Computed values

Formula, Space group, Case, Functional, Remark, Result
ScMnPt2, I4/mmm, "(100) surface, 4.1 Å film", DFT-r2SCAN, -, vacuum work function 4.0 eV
A15 PtNb3, -, "substitutional magnesium impurity at the platinum site, substitution level 1/8", DFT-HSE06, -, density of states within about 0.4 eV of the Fermi energy 0.730 states/eV per atom
YGa5Al, P4/mmm, -, DFT (LDA), doubtful: it includes the strain energy of another functional's geometry, heat of formation -0.3 eV per atom
Ga4Ir5Nb, P4/mmm, -, SevenNet-l3i5 (machine-learned potential), -, heat of formation -0.4 eV per atom
Sr2Cu4GeAs3, P-4m2, "neutral Sr vacancy, 30-atom cell", DFT-PBEsol, -, density of states within about 0.4 eV of the Fermi energy 0.354 states/eV per atom
CrMo2WN4, P3m1, "substitutional carbon impurity at the nitrogen site (site 5 of 8), x_C = 4.17%", AM05, "doubtful: the average over energy may be far from the value at the Fermi level itself, and can even change the other way", density of states within about 0.4 eV of the Fermi energy 0.486 states/eV per atom
NbVO5, Pnma, "H substituting for O (site 3 of 4), 1 in 20", DFT-PBEsol, -, energy of substitution 3.9 eV
NiFeMn2, P4/mmm, "substitutional copper impurity at the iron site, substitution level 1/8", PBEsol+DMFT, -, maximum long-time d-shell magnetic moment in the paramagnetic phase 3.382 μ_B; largest instantaneous d-shell moment m_inst 3.575 μ_B
InBP2, P3m1, "substitutional gallium impurity at the indium site (site 1 of 2), substitution level 1/8", DFT-PBEsol, -, density of states within about 0.4 eV of the Fermi energy 0.155 states/eV per atom
Ti2SbTe2, R-3m, -, mBEEF, doubtful: it includes the strain energy of another functional's geometry, heat of formation -0.6 eV per atom
B3AlNP3, Amm2, -, DFT-HSE06, -, computed bandgap energy 1.1 eV
MnCu3LiSe4, P-43m, "neutral copper-on-manganese antisite defect, supercell of 36 atoms", OFR2, -, density of states within about 0.4 eV of the Fermi energy 0.570 states/eV per atom; spin polarisation near the Fermi level 37.80 %; total spin magnetic moment of the cell 7.604 μ_B; largest single-site spin moment (m_max) 3.174 μ_B
clausthalite (lead selenide), -, "substitutional tellurium impurity at the lead site, substitution level 1/16", r²SCAN+rVV10, doubtful, energy of substitution 2.3 eV
Cd3Hg3S4Se2, P1, -, DFT-r2SCAN, -, computed bandgap energy 0.3 eV
Ga4La3Cl, I4/mcm, "substitutional indium impurity at the gallium site, substitution level 1/16", DFT-HSE06, -, energy of substitution 0.3 eV
BiRuO4, Cmcm, -, DFT-r2SCAN, -, heat of formation -1.2 eV per atom
Ti2Ge, I4/mcm, -, PBEsol+DMFT, -, maximum long-time d-shell magnetic moment in the paramagnetic phase 0.097 μ_B; largest instantaneous d-shell moment m_inst 1.650 μ_B; quasiparticle mass enhancement 1.184
Ga2AlAsSb2, P2, "P substituting for Sb (site 3 of 3), 1 in 8", DFT-HSE06, doubtful: it includes the strain energy of another functional's geometry, energy of substitution -0.4 eV
Al4Mn (110), I4/m, 4.4 Å thick film, DFT (LDA), -, vacuum work function 4.2 eV
AlAu2Ag4Cu2, Cm, -, DFT-r2SCAN, -, computed bandgap energy 0.0 eV
Pt2ZrMg3, Pmc2_1, "neutral magnesium vacancy defect (next to 6 Mg, 4 Pt and 2 Zr), 24-site supercell, all Δμ = 0 relative to the elemental phases", DFT-HSE06, doubtful: it includes the strain energy of another functional's geometry, formation enthalpy 1.5 eV
Al2CeGe2, P-3m1, -, optB86b-vdW+SOC, -, density of states within about 0.2 eV of the Fermi energy 1.542 states/eV per atom; largest single-site spin moment (m_max) 0.740 μ_B; magnitude of the largest atomic orbital magnetic moment 0.495 μ_B
InGeO3, P-31m, "substitutional aluminum impurity at the germanium site, substitution level 1/6", MACE-MPA-0 (machine-learned potential), -, energy of substitution -1.8 eV
Y4Sb3S, Cmmm, -, HSE12, -, density of states within about 0.4 eV of the Fermi energy 0.219 states/eV per atom
Ga3As2Sb, Cmc21, -, HISS+SOC, -, computed minimum direct band gap 0.941 eV
Fe2Co3Pt, P4/mmm, -, DFT-r2SCAN, -, a-axis length 2.834 angstrom; unit-cell edge length c 8.986 angstrom
V2WFe, Fm-3m, "Mn substituting for V, 1 in 16", PET-OMat-S (machine-learned potential), -, energy of substitution 0.4 eV
Li4H16AsP3C4O12, P1, -, HSE06+D3, -, computed bandgap energy 7.1 eV
RhMoNbTa, F-43m, "neutral molybdenum-on-tantalum antisite defect, supercell of 32 atoms", AM05, -, density of states within about 0.4 eV of the Fermi energy 0.877 states/eV per atom
Mo3ZrS7Cl, P1, pair in the middle configuration, DFT-r2SCAN, -, density of states within about 0.4 eV of the Fermi energy 0.162 states/eV per atom
Pd2Ta, Immm, "substitutional vanadium impurity at the palladium site, substitution level 1/18", DFT-r2SCAN, -, density of states within about 0.4 eV of the Fermi energy 0.603 states/eV per atom; spin polarisation near the Fermi level 1.84 %; total spin magnetic moment of the cell 3.403 μ_B; largest single-site spin moment (m_max) 2.371 μ_B
NbAgCs2Se4, Fddd, "substitutional tin impurity at the niobium site, substitution level 1/4", DFT-r2SCAN, -, energy of substitution 3.1 eV